Simulation summary

- Mg2NiZn2 (C2/c): DFT-r2SCAN unscreened Drude plasma frequency ħω_p 5.18 eV, lowest bare plasma energy over all polarisations 4.75 eV, lowest-energy plasmon 12.52 eV, negative of the ratio of the real to the imaginary part of the permittivity at 633 nm 0.44, solar absorptance α_s (opaque) 28 %, visible light transmittance of a 10 nm film 18 %
- K2LiOCl (P4/mmm): DFT-r2SCAN formation energy per atom -1.77 eV per atom
- YMnAl2 (Cmcm): DFT-r2SCAN C_abs/V of a small sphere in water (400–700 nm) 17 μm²/μm³, C_abs/V of a small sphere in water (700–1350 nm) 5.0 μm²/μm³
- Co2Ti3P6TeO24 (R3): r2SCAN+U electron DOS effective mass 12 m_0, effective density of states at the conduction band edge at 300 K 1.1e+21 per cm³, gap to the next-higher conduction band in the same spin channel 0.19 eV, energy offset to the CBM of the other spin channel 0.18 eV, m_dh* 18 m_0, effective density of states at the valence band edge at 300 K 1.9e+21 per cm³
- Sc4ZrRh5 (P4/mmm): DFT-r2SCAN ρ × λ (worst axis) 16.2 ×10⁻¹⁶ Ω m²
- SrMg8Ag4 (I4/mmm): DFT-r2SCAN interband contribution to ε_2 at 0.5 eV 123, interband contribution to ε_2 at 0.75 eV 61, interband contribution to ε_2 at 1 eV 31, interband contribution to ε_2 at 1.25 eV 17, interband contribution to ε_2 at 1.5 eV 12, interband contribution to ε_2 at 2 eV 7.8
- NaTlCa2Cl6 (R3): r2SCAN+rVV10 average Bader volume of Na 9.9 Å^3, average Bader volume of Tl 32.6 Å^3, average Bader volume of Ca 13.1 Å^3, average Bader volume of Cl 34.6 Å^3
- Rb3MoBr6 (P21/c): r2SCAN+U+rVV10 average volume per atom 35.7 Å³ per atom